First-principles data

According to optB88-vdW on rev-vdW-DF2 geometries, an ordered monolayer of the phosphonic acid C10H6F17O3P (R-PO(OH)2 → RPO3* + H2, R = 1H,1H,2H,2H-perfluorodecyl) on pristine Mo(110) (3.58 molecules per nm², 1 per cell) (remark: this kind of calculation missed its lab check; such changes were mostly too negative; noisy by about 0.05 eV) has a coating-induced work function change of -0.07 eV.